Computed values

formula	method	remark	result
monoclinic TaAs₂(20-1)/triclinic HfZrO₄(101) [baddeleyite (-101)] interface	r2SCAN+rVV10	-	shortest distance across 2.04 Å; interface dipole 0.80 eV
monolayer MoSSe stacked on monolayer WTe₂	r2SCAN+rVV10 with HSE06 band edges	this method failed a lab check: barrier for holes	hole barrier from the lower sheet into the upper 0.852 eV